Calculated properties

formula & space group & case & functional & remark & result & lab value \\
\hline
MnS2 & P63mc & sheet, 2 layers & r2SCAN+rVV10 & - & electron affinity 5.55 eV & - \\
zinc bismuth manganese oxide ZnBi$_{2}$MnO$_{6}$ & No. 146 & $\mathrm{Cd_{Zn}}$ defect, 1 out of 4 & DFT-PBEsol & - & net spin moment of the cell 12 μB; largest spin moment on one atom 2.469 μB & - \\
Y-Sc-Cu compound YSc$_{2}$Cu & - & (110) thin film, about 8 Å thick, orientation given in the ordered crystal's axes, with hafnium in place of the outermost scandium & DFT-PBEsol & - & work function 3.69 eV & - \\
Ag$_{3}$Ni$_{3}$TeO$_{8}$ & No. 12 & neutral $\mathrm{Vac_{Ag}}$ defect (site 2 of 2), supercell of 30 atoms & DFT-r2SCAN & - & mean outward shift of the defect site's first shell of neighbours -0.023 Å; largest shift of a host atom 0.159 Å & - \\
scandium nickel silicide Sc$_{2}$Ni$_{2}$Si & No. 15 & (010) facet, 10.0 Å thick layer & DFT-PBEsol & - & work function 3.74 eV & - \\
BiAsSe$_{3}$ & - & neutral $\mathrm{As_{Se}}$ defect (next to 3 As and 3 Bi) in a sheet, supercell of 45 atoms & DFT-HSE06 & - & calculated widest gap near the Fermi level 1.154 eV; calculated gap between filled and empty levels 0.000 eV & - \\
Pt4CuAl3 & Fmmm & (100) surface, 7.9 Å film & DFT-HSE06 & - & density of states within about 0.2 eV of the Fermi level 0.232 states/eV per atom & - \\
MgSe (magnesium selenide) & No. 59 & $\mathrm{Ca_{Mg}}$ defect (site 2 of 2), 1 out of 24 & optB86b-vdW & - & calculated widest gap near the Fermi level 2.539 eV; calculated gap between filled and empty levels 2.539 eV & undoped MgSe (zinc blende, F-43m): band gap 4.05 eV (300 K) \\
Co-Ni-Pd compound Co$_{2}$Ni$_{3}$Pd$_{3}$ & No. 10 & - & EAM (force field) & - & bulk modulus 160 GPa & - \\
YCoGe2 & Cmcm & (001) surface, 8.2 Å film & SOGGA & doubtful: it includes the strain energy of another functional's geometry & surface energy 1.43 J/m² & - \\
ordered Hf$_{0.25}$Zr$_{0.5}$Ti$_{0.25}$S$_{2}$ & No. 3 & two-dimensional crystal, layer number N = 1 & rev-vdW-DF2 & - & ionization energy 6.40 eV & - \\
hafnium tin selenide HfSn$_{2}$Se$_{6}$ & No. 148 & two-dimensional crystal, layer number N = 1 & HISS & doubtful: this k-mesh is coarse for a metal & ionization energy 7.05 eV & - \\